Within HSE06, Li<sub>2</sub>CoCrO<sub>4</sub> (C2/m, #12) (under uniaxial strain of +1.5% in the [001] direction) is found to have a magnetic moment per atom of 0.0 μB per atom.